According to LAK on r2SCAN geometries, an O atom (bonded to 1 Ga and 2 Zn at 1.81 to 1.95 Å) in reduced-density amorphous InGaZnO4 (ρ = 5.24 g cm⁻³) (quenched sample no. 6, free of defects) (remark: such values missed their lab check; a learned potential made the glass; the sign means little, as η is near 1) has a quadrupole coupling C_Q of ¹⁷O of -3.69 MHz.